Simulation summary

| compound | space group | theory | remark | energy relative to the composition-weighted average of Ba$_{2}$LaNbO$_{6}$ and Sr$_{2}$LaNbO$_{6}$ in their C2/m forms [meV per atom] |
|---|---|---|---|---|
| Ba1 La1 Nb1 O6 Sr1 | Cm | GAM | doubtful: it includes the strain energy of another functional's geometry | 4.480 |